Computed values

α-cristobalite SiO2(101) with a single-silanol density of 4.9 nm⁻², band of the O-H stretch of OH bonded to Si (the higher in wavenumber of 2 such; one mode per cell) at the reacting site after the step O-SiMe3* + Si2Cl6 → O-Si(SiCl3)Cl2* + SiMe3Cl (earlier: SiMe3(NMe2) binds at O-H and loses NMe2 as HNMe2; SiCl3 = trichlorosilyl), cell area 1.6 nm² / rev-vdW-DF2 (remark: the product may have lower forms) / bond length averaged over the stretching bonds: 0.971 Å